Computed values

We ran transition-state theory on rev-vdW-DF2//r2SCAN+rVV10 on the reaction Mo(MeCp)(CO)2(NO) → Mo(MeCp)(CO)(NO)* + CO (Mo(MeCp)(CO)2(NO) = dicarbonyl(methylcyclopentadienyl)(nitrosyl)molybdenum) at a full inhibitor layer of (dimethylamino)trimethylsilane (bound by SiMe3(NMe2) + H* → SiC3H9* + C2H7N; 2.8 per nm²) on amorphous SiO2 with 4.1 OH per nm² (1.45 nm² cell, gas at 10 Pa) (remark: not checked against measurements; one patch of a glass that a learned potential made; the slab has a lower form; with estimated vibrations) and found that its Arrhenius activation energy of the reaction from the adsorbed state at 250 °C is 2.62 eV, its log k (base 10, k in s⁻¹) for the surface reaction from the adsorbed state at 250 °C is -13.3, its log10 k$_{r}$ (reverse reaction, k$_{r}$ in s⁻¹) at 250 °C is 8.7 and its log10 of the fraction of impinging molecules that react at 250 °C is -27.4. We ran optB88-vdW//r2SCAN+rVV10 on the reaction C4H9S* + H2 → BuSH + H* at a full inhibitor layer of butanethiol (bound by BuSH → C4H9S* + ½ H2; 5.9 per nm²) on bare Mo(110) (1.54 nm² cell) (remark: r2SCAN+rVV10 missed its lab check on layers' densities and losses; a higher saddle may lie on the way) and found that its energy of the transition state with respect to the separated reactants is 0.86 eV. We ran RPBE//r2SCAN+rVV10 on the reaction CCTBA → C12H9Co2O6* + H* (by C-H scission; CCTBA = dicobalt hexacarbonyl tert-butylacetylene) on Co(0001) (clean surface) (supercell area of 1.47 nm²) (remark: not checked against measurements) and found that its reaction energy from the separated reactants to the adsorbed products is -1.03 eV. When the reaction [C6H6N]* + SiH3(NSi2H6) → NSi2H6* + [C6H6N]SiH3* at a full inhibitor layer of aniline (bound by aniline → C6H6N* + ½ H2; 4.5 per nm²), less one molecule per cell, on TiN (100), bare (supercell area of 1.78 nm²) is calculated with r2SCAN+rVV10 (remark: an unconfirmed saddle), the shorter reacting Si–N bond distance at the saddle point is 1.99 Å, the longer reacting Si–N bond distance at the saddle point is 2.08 Å and the d(N–Ti) of the reacting pair at the TS is 2.14 Å. When bis(ethylcyclopentadienyl)ruthenium adsorbed on a full inhibitor layer of (dimethylamino)trimethylsilane (bound by SiMe3(NMe2) → SiC3H9* + C2H6N*; 1.1 per nm²) on Ru(0001) with a (2×2) overlayer of 0.25 ML O in hcp hollow sites (supercell area of 1.76 nm²) is calculated with r2SCAN+rVV10, the nearest-neighbour distance from the molecule's Ru to inhibitor H is 3.02 Å, the z-position of the precursor Ru relative to the top heavy atom of the undisturbed layer is 1.3 Å and the q$_{Bader}$ of the adsorbed molecule is 0.00 e. When the reaction C7H5O2* → C7H5O* + O* at a full inhibitor layer of benzoic acid (bound by PhCOOH → C7H5O2* + ½ H2; 5.4 per nm²) on Cu(111) (clean surface) (supercell area of 1.48 nm²) is calculated with transition-state theory on optB88-vdW//r2SCAN+rVV10 (remark: r2SCAN+rVV10 missed its lab check on layers' densities and losses; other bonds change too; with estimated vibrations), the Arrhenius E$_{a}$,fwd at 250 °C is 2.33 eV, the 250 °C rate constant in the forward direction, as log10(k/s⁻¹) is -9.3 and the log10 of the forward rate per site in s⁻¹ at 250 °C, ignoring the reverse reaction is -9.3. When MoO2Cl2 adsorbed on a full inhibitor layer of (dimethylamino)trimethylsilane (bound by SiMe3(NMe2) → SiC5H14N* + H*; 2.7 per nm²), less one molecule per cell, on clean (111) face of CoSi$_{2}$ exposing a Si-Co-Si triple layer (A = 1.10 nm², P = 10 Pa) is calculated with transition-state theory on optB88-vdW//r2SCAN+rVV10 (remark: not checked against measurements; with estimated vibrations), the log10 of the equilibrium fractional coverage by the intact molecule at 400 °C, ignoring reactions is 0.0. We ran transition-state theory on ωB97M-V//r2SCAN+rVV10 on the reaction Hf(NMe2)4 → HfC8H24N4(H)* (in which the surface's O-H bond parts, with what it took from the surface in brackets; Hf(NMe2)4 = tetrakis(dimethylamido)hafnium) at a full inhibitor layer of FC6H4NH2 (bound by FC6H4NH2 + OH* → C6H5NF* + H2O; 3.3 per nm²) on amorphous HfO$_{2}$ with 6.7 OH/nm² (A = 1.19 nm², P = 10 Pa) (remark: not checked against measurements; one patch of a glass that a learned potential made; with estimated vibrations) and found that its log k (base 10, k in s⁻¹) for the surface reaction from the adsorbed state at 250 °C is 6.1. We ran transition-state theory on optB88-vdW//r2SCAN+rVV10 on the reaction [C4H9S]* + MoO2Cl2 → Cl* + [C4H9S]MoO2Cl at a full inhibitor layer of butanethiol (bound by BuSH + NH2* → C4H9S* + NH3; 3.4 per nm²) on Si(100)-(2×1), with one NH2 and one H on each dimer, and every NH2 on the same side of the row (1.18 nm² cell, gas at 10 Pa) (remark: not checked against measurements; an unconfirmed saddle; with estimated vibrations) and found that its Arrhenius activation energy of the reaction from the adsorbed state at 400 °C is 1.16 eV, its log k (base 10, k in s⁻¹) for the surface reaction from the adsorbed state at 400 °C is 1.6, its log10 k$_{r}$ (reverse reaction, k$_{r}$ in s⁻¹) at 400 °C is 2.6 and its log10 of the fraction of impinging molecules that react at 400 °C is -12.0. We ran transition-state theory on rev-vdW-DF2//r2SCAN+rVV10 on the reaction Ta(NMe2)5 → Ta(NMe2)4* + NMe2* (Ta(NMe2)5 = pentakis(dimethylamido)tantalum) at a full inhibitor layer of bis(dimethylamino)dimethylsilane (bound by SiMe2(NMe2)2 → SiC4H12N* + C2H6N*; 1.3 per nm²) on bare TaN(100), cubic phase, distorted (A = 1.54 nm², P = 10 Pa) (remark: not checked against measurements; from a constrained structure, not a true saddle; its electronic state is in doubt; the ideal slab's distortion is peculiar to this cell; with estimated vibrations) and found that its Arrhenius activation energy of the reaction from the adsorbed state at 250 °C is 1.49 eV, its log k (base 10, k in s⁻¹) for the surface reaction from the adsorbed state at 250 °C is -4.1 and its log10 of the forward rate per site in s⁻¹ at 250 °C, ignoring the reverse reaction is -13.5. When the reaction Hf(OtBu)4 → Hf(OtBu)3* + OtBu* (Hf(OtBu)4 = tetrakis(tert-butoxo)hafnium) on amorphous Al2O3 with 7.2 F per nm² (2.22 nm² cell, gas at 10 Pa) is calculated with transition-state theory on HSE06-D3(BJ)//r2SCAN+rVV10 (remark: r2SCAN+rVV10 missed its lab check on sticking probabilities; a higher saddle may lie on the way; an unconfirmed saddle; includes a rearrangement of the surface; one patch of a glass that a learned potential made; the slab has a lower form; with estimated vibrations), the log10(net TOF / s⁻¹) at 150 °C, without competing reactions is 4.1, the log10(net TOF / s⁻¹) at 250 °C, without competing reactions is 4.0, the log10(net TOF / s⁻¹) at 350 °C, without competing reactions is 4.0 and the log10(net TOF / s⁻¹) at 450 °C, without competing reactions is 4.0. We ran optB88-vdW//r2SCAN+rVV10 on the reaction O-H* + HfCl4 → O-HfCl3* + HCl at a full inhibitor layer of (dimethylamino)trimethylsilane (bound by SiMe3(NMe2) + H* → SiC3H9* + C2H7N; 3.0 per nm²) on hydroxylated monoclinic ZrO2(-111), with 4.5 bridging OH per nm² (1.33 nm² cell) (remark: not checked against measurements; from a constrained structure, not a true saddle; the top may be a constrained point on the way into the layer) and found that its energy of the transition state with respect to the separated reactants is 1.06 eV and its ΔE$_{TS}$, inhibited minus uninhibited surface, each at its best site is 3.17 eV. We ran optB88-vdW//r2SCAN+rVV10 on the reaction [C4H9S]* + MoO2Cl2 → Cl* + [C4H9S]MoO2Cl at a full inhibitor layer of butanethiol (bound by BuSH → C4H9S* + ½ H2; 6.5 per nm²), less one molecule per cell, on bare NiAl(110) (0.92 nm² cell) (remark: not checked against measurements; the reference layer relaxed to a lower form) and found that its overall reaction energy, separated reactants to separated products is 0.10 eV. We ran r2SCAN+rVV10 on the reaction MoO2Cl2 → MoO2Cl* + Cl* at a full inhibitor layer of (dimethylamino)trimethylsilane (bound by SiMe3(NMe2) + H* → SiC3H9* + C2H7N; 2.8 per nm²) on hydroxylated wurtzite ZnO(0001), with 5.6 bridging OH per nm² (1.44 nm² cell) (remark: the polar slab has an unscreened field) and found that its Bader partial charge on the reacting Zn atom in the transition-state structure is 1.30 e, its Bader partial charge on the reacting O atom in the transition-state structure is -1.18 e, its Bader partial charge on the reacting Mo atom in the transition-state structure is 2.56 e and its Bader partial charge on the reacting Cl atom in the transition-state structure is -0.66 e. When the reaction Mo(PhEt)* + H2 → Mo(H2)* + PhEt on amorphous WO3 with 4.1 OH per nm² (a model of tungsten's native oxide), carrying the product of Mo(PhEt)2 → Mo(PhEt)* + PhEt (1.46 nm² cell, gas at 10 Pa) is calculated with transition-state theory on HSE06-D3(BJ)//r2SCAN+rVV10 (remark: not checked against measurements; a lower path may exist; from a constrained structure, not a true saddle; one patch of a glass that a learned potential made; the precursor's own reaction is doubtful; with estimated vibrations), the Arrhenius activation energy of the reaction from the adsorbed state at 250 °C is 1.36 eV, the log k (base 10, k in s⁻¹) for the surface reaction from the adsorbed state at 250 °C is -1.0 and the log10 of the fraction of impinging molecules that react at 250 °C is -13.8. When bis(ethylcyclopentadienyl)ruthenium adsorbed on a full inhibitor layer of octylphosphonic acid (bound by OctPO3H2 + NH2* → PC8H18O3* + NH3; 4.3 per nm²), less one molecule per cell, on a-Si$_{3}$N$_{4}$ with 4.3 NH$_{2}$/nm² and 4.3 NH/nm² (A = 1.16 nm², P = 10 Pa) is calculated with transition-state theory on optB88-vdW//r2SCAN+rVV10 (remark: not checked against measurements; one patch of a glass that a learned potential made; the reference layer relaxed to a lower form; the slab has a lower form; with estimated vibrations), the log10 of the equilibrium fractional coverage by the intact molecule at 250 °C, ignoring reactions is -7.0. When the reaction Ge-H* + Si2H6 → Ge-SiH3* + SiH4 on Ge(100)-(2×1) with two H per dimer, one on each dimer atom (A = 1.28 nm², P = 10 Pa) is calculated with transition-state theory on ωB97M-V//r2SCAN+rVV10 (remark: r2SCAN+rVV10 missed its lab check on sticking probabilities; other bonds change too; with estimated vibrations), the log k (base 10, k in s⁻¹) for the surface reaction from the adsorbed state at 250 °C is -11.0. When the reaction MoCl5 → MoCl4* + Cl* at a full inhibitor layer of butanethiol (bound by BuSH → C4H9S* + ½ H2; 5.4 per nm²) on bare Pt(111) (1.67 nm² cell) is calculated with rev-vdW-DF2//r2SCAN+rVV10 (remark: not checked against measurements; the inhibitors move aside, over an unknown barrier), the reaction energy from the separated reactants to the adsorbed products is 1.16 eV. When MoO2Cl2 adsorbed on a full inhibitor layer of (dimethylamino)trimethylsilane (bound by SiMe3(NMe2) + H* → SiC3H9* + C2H7N; 3.3 per nm²) on Si$_{0.5}$Ge$_{0.5}$(100) with Si-OH and Ge-H on every dimer, zigzagging between the two sides of the row (A = 1.22 nm², P = 10 Pa) is calculated with transition-state theory on HSE06-D3(BJ)//r2SCAN+rVV10 (remark: not checked against measurements; one random arrangement of the alloy; with estimated vibrations), the log10 of the equilibrium fractional coverage by the intact molecule at 400 °C, ignoring reactions is -9.9. We ran optB88-vdW//r2SCAN+rVV10 on the reaction Hf(NEtMe)4 → Hf(NEtMe)3* + NEtMe* (Hf(NEtMe)4 = tetrakis(ethylmethylamido)hafnium) at a full inhibitor layer of aniline (bound by aniline → C6H6N* + ½ H2; 2.7 per nm²) on W(110) (clean surface) (supercell area of 1.48 nm²) (remark: not checked against measurements; from a constrained structure, not a true saddle; the inhibitors move aside, over an unknown barrier) and found that its energy of the transition state with respect to the separated reactants is 2.18 eV, its energy barrier with respect to the adsorbed state is 3.41 eV and its ΔE$_{TS}$, inhibited minus uninhibited surface, each at its best site is 4.86 eV. When H2 adsorbed on Cu2O(100) with 5.6 bridging OH per nm² (a model of copper's native oxide), carrying the product of O-H* + CoCp2 → O-Co(C5H5)* + CpH (1.43 nm² cell, gas at 10 Pa) is calculated with transition-state theory on optB88-vdW//r2SCAN+rVV10 (remark: not checked against measurements; a bond of the adsorbed molecule is much longer than in the gas; the precursor's own reaction is doubtful), the log10 of the equilibrium fractional coverage by the intact molecule at 250 °C, ignoring reactions is -9.1. When tetrakis(tert-butoxo)hafnium adsorbed on 4H-SiC(0001) with each outermost Si atom capped by a single OH (supercell area of 1.80 nm²) is calculated with HSE06-D3(BJ)//r2SCAN+rVV10 (remark: not checked against measurements; on the hexagonally stacked one of this polytype's two terraces), the non-dissociative adsorption energy (negative if bound) is -0.89 eV. When the reaction Mo(NtBu)2(NMe2)* + H2 → MoH(NtBu)(NHtBu)(NMe2)* on wurtzite CoO(0001) with 5.7 bridging OH per nm² (a model of cobalt's native oxide), carrying the product of O-H* + Mo(NtBu)2(NMe2)2 → O-Mo(NtBu)2(NMe2)* + HNMe2 (A = 1.40 nm², P = 10 Pa) is calculated with transition-state theory on HSE06-D3(BJ)//r2SCAN+rVV10 (remark: not checked against measurements; the reference surface relaxed to a lower form), the Arrhenius activation energy of the reaction from the adsorbed state at 250 °C is 1.12 eV, the log k (base 10, k in s⁻¹) for the surface reaction from the adsorbed state at 250 °C is -1.0, the log10 k$_{r}$ (reverse reaction, k$_{r}$ in s⁻¹) at 250 °C is 2.1 and the log10 of the forward rate per site in s⁻¹ at 250 °C, ignoring the reverse reaction is -8.2. When the initial uptake of (cyclopentadienyl)tris(dimethylamido)hafnium with no inhibitor on bare Cu(111) versus α-cristobalite SiO2(101) with 4.9 Si-H per nm² (partial pressure of the precursor: 10 Pa) is calculated with transition-state theory on rev-vdW-DF2//r2SCAN+rVV10 (no better than guessing on published processes) (remark: this method missed its lab check on sticking probabilities; first steps on ideal surfaces, not a film's selectivity; the limits are for a further step that takes 1 s or no time; this approach missed its lab check on selectivity; uptake on Cu(111) may be too high; uptake on H-terminated cristobalite may be too low), the lower limit of the decadic logarithm of the Cu(111)/H-terminated cristobalite uptake rate ratio at 150 °C is 11.4, the lower limit of the decadic logarithm of the Cu(111)/H-terminated cristobalite uptake rate ratio at 250 °C is 9.6, the lower limit of the decadic logarithm of the Cu(111)/H-terminated cristobalite uptake rate ratio at 350 °C is 8.4, the upper estimate of the decadic logarithm of the uptake-rate ratio of Cu(111) to H-terminated cristobalite SiO₂ at 150 °C is 35.4, the upper estimate of the decadic logarithm of the uptake-rate ratio of Cu(111) to H-terminated cristobalite SiO₂ at 250 °C is 29.0 and the upper estimate of the decadic logarithm of the uptake-rate ratio of Cu(111) to H-terminated cristobalite SiO₂ at 350 °C is 24.6. We ran transition-state theory on rev-vdW-DF2//r2SCAN+rVV10 on the reaction Ru(EtCp)2 → Ru(EtCp)* + EtCp* (Ru(EtCp)2 = bis(ethylcyclopentadienyl)ruthenium) at a full inhibitor layer of butanethiol (bound by BuSH → C4H9S* + H*; 4.4 per nm²) on bare NiSi(010), in the setting Pnma, whose b is the shortest axis (1.13 nm² cell, gas at 10 Pa) (remark: not checked against measurements; a structure isn't fully relaxed; a surface atom is drawn up, over an unknown barrier; from a constrained structure, not a true saddle; other bonds change too; the inhibitors move aside, over an unknown barrier; the slab has a lower form; with estimated vibrations) and found that its log k (base 10, k in s⁻¹) for the surface reaction from the adsorbed state at 250 °C is -48.2. When the reaction Ru(C6H6)(chd·H)* + H2 → RuH(C6H6)(chd·H)* + H* (with that H on an atom that held the fragment) on a-TiO$_{2}$ (4.1 OH/nm²) bearing O-Ru(C$_{6}$H$_{6}$)(chd·H)* formed by O-H* + Ru(C$_{6}$H$_{6}$)(chd) → O-Ru(C$_{6}$H$_{6}$)(chd·H)* (supercell area of 1.46 nm²) is calculated with rev-vdW-DF2//r2SCAN+rVV10 (remark: not checked against measurements; a lower path may exist; one patch of a glass that a learned potential made), the energy barrier with respect to the adsorbed state is 1.19 eV and the energy of the transition state with respect to the separated reactants is 1.09 eV. When the reaction Mo(NMe2)4 → C8H23MoN4* + H* (by C-H scission; Mo(NMe2)4 = tetrakis(dimethylamido)molybdenum) on disordered RuO2 layer on Ru(0001), with 3.8 OH per nm² (a model of ruthenium's native oxide) (1.57 nm² cell) is calculated with RPBE//r2SCAN+rVV10 (remark: not checked against measurements; a structure isn't fully relaxed; its electronic state is in doubt; one patch of a glass that a learned potential made), the ΔE$_{r}$ for forming the adsorbed products from the non-interacting reactants, with the surface annealed is 0.34 eV. We ran transition-state theory on r2SCAN+rVV10 on the reaction Hf(NMe2)4 → Hf(NMe2)3* + NMe2* (Hf(NMe2)4 = tetrakis(dimethylamido)hafnium) on uncovered t-W$_{2}$N(001), β-Mo$_{2}$N prototype (A = 1.46 nm², P = 10 Pa) (remark: this method missed its lab check on sticking probabilities; the product can fall back, so it assumes a further step that takes 1 s; the saddle may be that of another motion; the slab has a lower form; with estimated vibrations) and found that its log10(net TOF / s⁻¹) at 150 °C, without competing reactions is -1.6, its log10(net TOF / s⁻¹) at 250 °C, without competing reactions is -1.4, its log10(net TOF / s⁻¹) at 350 °C, without competing reactions is -1.2 and its log10(net TOF / s⁻¹) at 450 °C, without competing reactions is -1.0. We ran transition-state theory on rev-vdW-DF2//r2SCAN+rVV10 on the reaction [C2H5O]* + MoO2Cl2 → Cl* + [C2H5O]MoO2Cl at a full inhibitor layer of ethanol (bound by EtOH + OH* → C2H5O* + H2O; 3.4 per nm²) on amorphous MoO$_{3}$, OH coverage 4.1 nm⁻² (native MoOx model) (A = 1.46 nm², P = 10 Pa) (remark: not checked against measurements; a structure isn't fully relaxed; from a constrained structure, not a true saddle; one patch of a glass that a learned potential made; with estimated vibrations) and found that its log10(net TOF / s⁻¹) at 250 °C, without competing reactions is 0.7, its log10(net TOF / s⁻¹) at 400 °C, without competing reactions is 0.3 and its log10(net TOF / s⁻¹) at 550 °C, without competing reactions is 0.1.